First-principles data

Co(acac)2 adsorbed on Al/Co-terminated CoAl(110), acac: acetylacetonate / rev-vdW-DF2 / shortest bond from adsorbate Co to surface Al 2.45 Å / shortest bond from adsorbate C to surface Co 2.08 Å / shortest bond from adsorbate O to surface Co 2.00 Å / shortest bond from adsorbate O to surface Al 1.88 Å / longest C-C bond length within the adsorbate 1.52 Å / longest Co-O bond length within the adsorbate 1.91 Å